Calculated properties

Compound  Space group  Case  Theory  Result
monoclinic GaSc5N6  C2/m, monoclinic  +1% (001) biaxial strain  HSE06  lattice constant a 5.518 Å; lattice constant b 9.552 Å; lattice constant c 5.448 Å; density 4.653 g/cm³; mean distance to the nearest neighbour 2.230 Å; shortest distance from Sc to its first shell of neighbours 2.228 Å
Ca2TaO3  Immm  at 16 GPa  r²SCAN  lattice constant a 3.024 Å; lattice constant b 4.486 Å; lattice constant c 10.03 Å; density 7.540 g/cm³; mean distance to the nearest neighbour 2.232 Å; shortest distance from Ca to its first shell of neighbours 2.243 Å
orthorhombic VTiHf2O8  Imm2, orthorhombic  -  r²SCAN  lattice constant a 6.635 Å; lattice constant b 6.647 Å; lattice constant c 6.136 Å; density 7.165 g/cm³; mean distance to the nearest neighbour 1.960 Å
Ru7Co  Fm-3m  -  PBEsol  lattice constant a 7.466 Å; density 12.23 g/cm³; mean distance to the nearest neighbour 2.640 Å